Computed values

The ligand transfer F* + SiI(CH3)3 → I* + SiF(CH3)3, which hands I to the added Al atom (originally bonded to 5 F) on α-AlF3(01-12) carrying one AlF3 adspecies (1.92 nm² supercell) was studied in HSE06-D3(BJ)//r2SCAN+rVV10 (remark: not checked against measurements), where its binding energy of the reactant on the surface before reaction (negative if bound) equals -1.05 eV, its reaction energy with products still adsorbed, relative to the separated reactants equals -0.66 eV and its ΔE_rxn (separated reactants → separated products, lowest-energy surface configuration found) equals -0.04 eV.